DFT results

formula; space group; functional; computed band gap [eV]
HfTiSi2O8; I-4m2; HSE06; 4.28